* MgSi (P21/m): r²SCAN mean atoms-in-molecules (AIM) basin volume for Mg 6.8 Å^3, mean atoms-in-molecules (AIM) basin volume for Si 31.0 Å^3
* BaSr₂Al₂Sn₂ (#71): r²SCAN mean atoms-in-molecules (AIM) basin volume for Ba 29.9 Å^3, mean atoms-in-molecules (AIM) basin volume for Sr 23.2 Å^3, mean atoms-in-molecules (AIM) basin volume for Al 24.9 Å^3, mean atoms-in-molecules (AIM) basin volume for Sn 53.2 Å^3
* YNi₄Rh₂ (#139): r²SCAN NN Ni–Ni separation 2.37 Å, NN Rh–Rh separation 2.51 Å, shortest Y–Ni bond length 2.69 Å
* UNpN₄ (#166): HSE06 calculated E_g (one spin channel) 1.85 eV
* C12H22N4O2 (Fdd2): r2SCAN+rVV10 hole mass along the a-axis 2.4 m0, effective mass of holes in the c direction 10 m0
* Rb₃KAg₂H₆ (#164): r²SCAN valence-band separation E_v1 − E_v2 0.00 eV
* Sr₂MnAlO₆ (#225): r2SCAN+U n(Mn 3d) per atom summed over filled states 4.8, barycentre of the filled part of the Mn 3d band referenced to the Fermi energy -3.83 eV, n(Al 3p) per atom summed over filled states 0.6, barycentre of the filled part of the Al 3p band referenced to the Fermi energy -4.03 eV, n(O 2p) per atom summed over filled states 5.1, barycentre of the filled part of the O 2p band referenced to the Fermi energy -2.24 eV
* Ti₄Mn₃Co (#123): r²SCAN Co magnetic moment -1.06 μ_B